First-principles data

We ran r2SCAN+rVV10 on C24H10F24N10Ir2 [P-1] and found that its formation energy is -0.79 eV/atom.
When V4Re3 [I4/mmm] is calculated with OFR2 (remark: doubtful: it includes the strain energy of another functional's geometry), the formation energy is -0.32 eV/atom.